Relaxed structures from a DFT study of Si on Al's site next to a vacancy of Al in AlN (P63mc)

They can include metastable forms, forms that only their symmetry keeps from distorting, and reference structures, such as a clean host or a free molecule. Many lattices were held, and may come from another functional. Learned potentials proposed many of the starting structures, and made any amorphous part.

A supercell with the defect (34 Al, 36 N and 1 Si atoms, charge -2), relaxed in r2SCAN:
71
Lattice="-7.7678 -2.6908 -4.9789 7.7678 2.6908 -4.9789 4.6607 -8.0725 4.9789" pbc="T T T"
N 1.56 -0.885 -8.06
N -1.538 -0.957 -8.041
Al 0.014 -1.768 -7.445
N 1.541 -4.475 -5.671
N -1.55 -4.479 -5.557
N 4.661 -4.473 -5.563
N -3.115 -1.804 -5.572
N 0.025 -1.787 -5.571
N 3.107 -1.803 -5.555
N 4.652 0.885 -5.559
Al 1.567 -6.31 -4.996
Al 4.642 -6.296 -4.992
Al -3.106 -3.576 -4.953
Al -0.01 -3.563 -4.967
Al 3.114 -3.598 -4.989
Al 1.554 -0.885 -4.958
Al 4.665 -0.892 -4.973
Al 6.215 1.814 -4.999
Al -1.554 -0.877 -4.926
N 1.506 -6.255 -3.074
N 4.7 -6.257 -3.057
N 7.782 -6.257 -3.076
N -1.577 -6.239 -3.056
N -3.146 -3.632 -3.058
N 0.03 -3.605 -3.081
N 3.093 -3.599 -3.094
N 6.187 -3.585 -3.067
N -1.555 -1.105 -3.137
N 1.577 -0.901 -3.065
N 4.678 -0.915 -3.071
N -4.774 -6.327 -3.036
N 7.842 -0.897 -3.031
Al 3.103 -7.181 -2.595
Al -3.116 -7.234 -2.485
Al -0.02 -7.174 -2.483
Al 6.231 -7.154 -2.482
Al -4.688 -4.49 -2.468
Al -1.549 -4.46 -2.482
Al 1.548 -4.497 -2.477
Al 4.654 -4.49 -2.478
Al 7.789 -4.457 -2.484
Al -3.078 -1.777 -2.491
Al -0.024 -1.769 -2.496
Al 3.11 -1.803 -2.483
Al 6.227 -1.809 -2.474
Si 9.294 -1.822 -2.49
Al 4.675 0.89 -2.475
N -1.54 -9.866 -0.581
N 0 -7.175 -0.582
N 3.098 -7.174 -0.633
N 6.228 -7.187 -0.599
N -1.538 -4.474 -0.566
N 1.56 -4.477 -0.598
N 4.64 -4.463 -0.587
N 7.746 -4.482 -0.58
N 0.015 -1.808 -0.577
N 3.112 -1.803 -0.575
N 10.872 -4.485 -0.291
Al 0.008 -8.968 0.002
Al -1.548 -6.283 0.013
Al 1.576 -6.278 0.042
Al 4.647 -6.293 0.044
Al 7.765 -6.28 0.017
Al 0.024 -3.588 0.006
Al 3.092 -3.599 0.003
Al 6.198 -3.595 0.028
Al 1.55 -0.886 -0.005
N 4.831 -6.186 1.834
N 7.81 -6.283 1.911
N 1.365 -6.066 1.871
Al 6.191 -7.153 2.483

A supercell with the defect (34 Al, 36 N and 1 Si atoms, charge -2), relaxed in HSE06:
71
Lattice="-7.7678 -2.6908 -4.9789 7.7678 2.6908 -4.9789 4.6607 -8.0725 4.9789" pbc="T T T"
N 1.561 -0.885 -8.06
N -1.537 -0.957 -8.039
Al 0.015 -1.767 -7.445
N 1.54 -4.476 -5.674
N -1.55 -4.479 -5.557
N 4.661 -4.474 -5.563
N -3.115 -1.804 -5.572
N 0.026 -1.787 -5.571
N 3.108 -1.803 -5.554
N 4.652 0.885 -5.559
Al 1.567 -6.31 -4.996
Al 4.641 -6.296 -4.991
Al -3.106 -3.576 -4.953
Al -0.01 -3.563 -4.967
Al 3.113 -3.598 -4.99
Al 1.555 -0.885 -4.958
Al 4.665 -0.892 -4.973
Al 6.215 1.814 -4.998
Al -1.554 -0.878 -4.927
N 1.507 -6.255 -3.073
N 4.7 -6.257 -3.055
N 7.783 -6.257 -3.076
N -1.577 -6.238 -3.056
N -3.147 -3.634 -3.058
N 0.031 -3.607 -3.082
N 3.093 -3.599 -3.095
N 6.186 -3.585 -3.067
N -1.554 -1.11 -3.138
N 1.577 -0.901 -3.064
N 4.679 -0.915 -3.07
N -4.777 -6.329 -3.035
N 7.843 -0.896 -3.029
Al 3.103 -7.182 -2.593
Al -3.116 -7.234 -2.486
Al -0.02 -7.174 -2.484
Al 6.232 -7.153 -2.483
Al -4.689 -4.491 -2.468
Al -1.548 -4.46 -2.482
Al 1.549 -4.498 -2.477
Al 4.653 -4.49 -2.478
Al 7.788 -4.455 -2.485
Al -3.078 -1.779 -2.492
Al -0.024 -1.771 -2.497
Al 3.11 -1.803 -2.483
Al 6.227 -1.809 -2.474
Si 9.292 -1.821 -2.491
Al 4.676 0.89 -2.475
N -1.541 -9.865 -0.581
N -0.001 -7.175 -0.581
N 3.098 -7.174 -0.632
N 6.229 -7.187 -0.6
N -1.538 -4.474 -0.565
N 1.56 -4.476 -0.598
N 4.64 -4.462 -0.587
N 7.746 -4.482 -0.58
N 0.014 -1.809 -0.576
N 3.112 -1.803 -0.574
N 10.872 -4.485 -0.287
Al 0.007 -8.968 0.002
Al -1.549 -6.283 0.013
Al 1.575 -6.277 0.042
Al 4.648 -6.292 0.043
Al 7.765 -6.279 0.016
Al 0.025 -3.588 0.006
Al 3.092 -3.599 0.003
Al 6.198 -3.595 0.028
Al 1.55 -0.886 -0.006
N 4.835 -6.184 1.832
N 7.811 -6.283 1.911
N 1.362 -6.063 1.87
Al 6.192 -7.152 2.482

A supercell with the defect (34 Al, 36 N and 1 Si atoms, charge -2), relaxed in PBEsol:
71
Lattice="-7.7678 -2.6908 -4.9789 7.7678 2.6908 -4.9789 4.6607 -8.0725 4.9789" pbc="T T T"
N 1.561 -0.885 -8.061
N -1.538 -0.959 -8.047
Al 0.014 -1.767 -7.446
N 1.539 -4.474 -5.669
N -1.549 -4.48 -5.554
N 4.662 -4.472 -5.562
N -3.112 -1.802 -5.571
N 0.023 -1.785 -5.569
N 3.107 -1.803 -5.552
N 4.649 0.884 -5.559
Al 1.564 -6.307 -5.001
Al 4.644 -6.294 -4.998
Al -3.103 -3.574 -4.952
Al -0.01 -3.561 -4.965
Al 3.112 -3.599 -4.987
Al 1.555 -0.885 -4.957
Al 4.664 -0.893 -4.972
Al 6.215 1.811 -5.006
Al -1.553 -0.873 -4.928
N 1.502 -6.255 -3.078
N 4.7 -6.257 -3.062
N 7.782 -6.258 -3.076
N -1.581 -6.238 -3.053
N -3.145 -3.629 -3.055
N 0.031 -3.601 -3.078
N 3.093 -3.6 -3.092
N 6.189 -3.586 -3.066
N -1.555 -1.087 -3.13
N 1.579 -0.902 -3.062
N 4.68 -0.916 -3.069
N -4.773 -6.326 -3.034
N 7.843 -0.897 -3.029
Al 3.101 -7.182 -2.607
Al -3.12 -7.233 -2.486
Al -0.023 -7.175 -2.484
Al 6.23 -7.154 -2.484
Al -4.688 -4.491 -2.467
Al -1.548 -4.457 -2.48
Al 1.549 -4.498 -2.475
Al 4.654 -4.491 -2.478
Al 7.79 -4.459 -2.485
Al -3.079 -1.777 -2.491
Al -0.022 -1.767 -2.495
Al 3.112 -1.805 -2.481
Al 6.23 -1.809 -2.473
Si 9.296 -1.823 -2.49
Al 4.676 0.889 -2.476
N -1.539 -9.865 -0.582
N 0.002 -7.174 -0.581
N 3.099 -7.175 -0.646
N 6.225 -7.186 -0.599
N -1.537 -4.474 -0.564
N 1.561 -4.48 -0.595
N 4.64 -4.466 -0.586
N 7.743 -4.483 -0.58
N 0.016 -1.81 -0.576
N 3.115 -1.803 -0.572
N 10.872 -4.485 -0.298
Al 0.009 -8.968 0.001
Al -1.547 -6.282 0.014
Al 1.58 -6.281 0.041
Al 4.643 -6.295 0.041
Al 7.763 -6.279 0.017
Al 0.026 -3.589 0.009
Al 3.093 -3.599 0.006
Al 6.196 -3.596 0.029
Al 1.552 -0.886 -0.006
N 4.814 -6.195 1.839
N 7.807 -6.284 1.913
N 1.378 -6.076 1.876
Al 6.189 -7.154 2.482

A supercell with the defect (34 Al, 36 N and 1 Si atoms, charge -2), relaxed in RPBE:
71
Lattice="-7.7678 -2.6908 -4.9789 7.7678 2.6908 -4.9789 4.6607 -8.0725 4.9789" pbc="T T T"
N 1.561 -0.885 -8.06
N -1.539 -0.955 -8.05
Al 0.013 -1.766 -7.447
N 1.54 -4.474 -5.667
N -1.549 -4.48 -5.555
N 4.663 -4.472 -5.563
N -3.11 -1.801 -5.57
N 0.021 -1.784 -5.568
N 3.107 -1.803 -5.552
N 4.649 0.884 -5.559
Al 1.569 -6.31 -5.006
Al 4.639 -6.297 -5.003
Al -3.103 -3.574 -4.953
Al -0.01 -3.562 -4.966
Al 3.113 -3.599 -4.988
Al 1.554 -0.884 -4.957
Al 4.664 -0.892 -4.972
Al 6.214 1.816 -5.011
Al -1.553 -0.872 -4.921
N 1.506 -6.256 -3.08
N 4.696 -6.26 -3.064
N 7.782 -6.258 -3.076
N -1.581 -6.241 -3.053
N -3.144 -3.628 -3.055
N 0.029 -3.6 -3.079
N 3.094 -3.6 -3.092
N 6.191 -3.588 -3.066
N -1.555 -1.063 -3.12
N 1.578 -0.901 -3.062
N 4.68 -0.916 -3.068
N -4.771 -6.326 -3.034
N 7.843 -0.899 -3.029
Al 3.102 -7.182 -2.595
Al -3.12 -7.238 -2.487
Al -0.022 -7.174 -2.485
Al 6.229 -7.153 -2.485
Al -4.687 -4.49 -2.468
Al -1.548 -4.458 -2.48
Al 1.549 -4.498 -2.476
Al 4.655 -4.493 -2.479
Al 7.794 -4.459 -2.484
Al -3.076 -1.773 -2.491
Al -0.026 -1.764 -2.496
Al 3.112 -1.804 -2.481
Al 6.23 -1.81 -2.474
Si 9.298 -1.826 -2.489
Al 4.676 0.89 -2.477
N -1.539 -9.865 -0.582
N 0.004 -7.173 -0.58
N 3.098 -7.174 -0.64
N 6.224 -7.185 -0.598
N -1.537 -4.474 -0.564
N 1.561 -4.481 -0.595
N 4.641 -4.468 -0.585
N 7.744 -4.483 -0.58
N 0.015 -1.809 -0.576
N 3.115 -1.803 -0.572
N 10.872 -4.485 -0.336
Al 0.009 -8.968 0.002
Al -1.547 -6.283 0.013
Al 1.581 -6.281 0.046
Al 4.642 -6.296 0.047
Al 7.762 -6.279 0.017
Al 0.025 -3.589 0.007
Al 3.094 -3.599 0.005
Al 6.198 -3.597 0.028
Al 1.551 -0.886 -0.006
N 4.795 -6.207 1.849
N 7.804 -6.284 1.913
N 1.394 -6.084 1.884
Al 6.185 -7.153 2.482
